Calculated properties

At the DFT-r2SCAN level, an H atom (neighbours Ga at 1.73 Å (which has 4 O), In at 1.97 Å (5 O); nearest O at 2.65 and 2.66 Å) at an O vacancy holding one H (charge +1; as H on metal; the missing O was bonded to 2 In and 1 Ga; nearest metals Ga at 1.7 Å, In at 2.2 Å, In at 2.3 Å, Zn at 2.7 Å and Zn at 3.5 Å) in a-In–Ga–Zn–O with cation ratio In:Ga:Zn = 4:2:3 (remark: such values missed their lab check, which had only other elements; a learned potential made the glass) shows a ²H quadrupolar coupling constant (C_Q) of 0.055 MHz and a η (EFG) of 0.34.

At the DFT-r2SCAN level, an O atom (neighbours Ga at 1.87 Å (which has 5 O), Ga at 1.90 Å (4 O), Zn at 1.98 Å (4 O); 3.96 Å from the defect) at an O vacancy (charge +2; the missing O was bonded to 1 In, 1 Ga and 1 Zn; nearest metals In at 2.2 Å, Ga at 2.5 Å, Zn at 2.7 Å, Zn at 3.0 Å and Ga at 3.8 Å) in a-In–Ga–Zn–O with cation ratio In:Ga:Zn = 1:3:2 (remark: not checked against measurements; a learned potential made the glass; includes a lasting rearrangement of the glass; without the cell's charged background, about 0.2 eV higher per unit of positive charge; with the core hole its sign may differ) shows an initial-state O 1s binding energy relative to the average for oxygen in the defect-free film of 0.30 eV and an initial-state O 1s core-level shift (CLS) from the same atom's binding energy in the pristine structure of 0.68 eV.

According to RPBE//rev-vdW-DF2, CHCHCH* dissociation to C2H2* + CH* on TaSi2(10-12)-Si (remark: not checked against measurements) has an energy change of the surface reaction, each species adsorbed on its own of 0.34 eV.

At the RPBE//rev-vdW-DF2 level, CoH(PF3)* dissociation to CoH* + PF3* on CoSi2(111)-Si (remark: this method puts whole depositions too far uphill) shows an energy change of the surface reaction, each species adsorbed on its own of 0.62 eV.

According to PBEsol on r²SCAN+rVV10 geometries, Sc in place of Ga paired with a vacancy of N at the 180° domain wall on (10-10) in wurtzite GaN (the zigzag inversion boundary IDB*, charge +1, defect at (0.333, 0.667, 0) and (0.333, 0.667, -0.5) of the non-polar parent's cell, one defect per 99 Å² of wall, wall moving held flat) (remark: not checked against measurements; uncorrected for its images' field, which can attract the wall) has a barrier to the wall stepping through the defect in the more favourable direction of 2.901 eV, an activation energy for the domain wall to step through the defect (harder direction) of 3.250 eV, an overall DW propagation barrier across the defect site (easier direction) of 3.700 eV and a largest overall uphill energy for the domain wall to get past the defect, harder of the two directions of 3.733 eV.

According to DFT-r2SCAN, an O atom (bonded to 2 Ga and 1 Zn; to 1 In, 1 Ga and 1 Zn without the defect; 3.00 Å from the defect) at interstitial H (charge -1; as a hydroxyl; nearest metals Zn at 2.6 Å, In at 2.7 Å, In at 2.7 Å, Ga at 3.0 Å and Ga at 3.3 Å) in reduced-density amorphous InGaZnO4 (ρ = 5.24 g cm⁻³) (remark: such values missed their lab check; a learned potential made the glass; metals trap two of the electrons, and in HSE06 such forms are almost never as stable as charge +1; includes a lasting rearrangement of the glass) has a ¹⁷O quadrupole coupling constant (C_Q) of 6.22 MHz and a η (EFG) of 0.64.

At the ωB97X-D3(BJ) level, the gas-phase ligand exchange Cu(P(CH3)3)Cp + AlH3 → CuH(P(CH3)3) + AlH2Cp shows a distance between the Cu and C atoms of the reacting bond in the first reactant of 2.22 Å, a Cu–C Mayer bond order in the first reactant (reacting bond) of 1.34, a Hirshfeld charge of Cu in the first reactant of 0.28 e, an Al–H interatomic distance for the bond undergoing reaction in the second reactant of 1.59 Å, a MBO of the reacting Al–H bond in reactant 2 of 0.95 and a Hirshfeld charge on Al in the second reactant of 0.49 e.

According to PBEsol ΔSCF on HSE06 geometries, an O atom (bonded to 1 Zn at 1.89 Å, 1 Mg at 1.98 Å and 1 In at 2.05 Å; bonded to the added Mg; 2.1 Å into the amorphous InGaZnO4 from the interface) at Mg on Ga's site with added H (charge 0; 4.3 Å into the amorphous InGaZnO4 from the interface) in a stack of a-SiO2 on a-InGaZnO4 (model 2) (remark: atoms' shifts narrowly missed their lab check; one small model of the interface) has an O 1s core-level shift with respect to the mean binding energy in the interior of a-InGaZnO4 without the defect of -0.73 eV, an initial-state contribution to the O 1s core-level shift relative to the mean line position inside defect-free amorphous InGaZnO4 of -0.92 eV and an O 1s CLS, screening part (ref. mean line inside defect-free a-InGaZnO4) of 0.19 eV.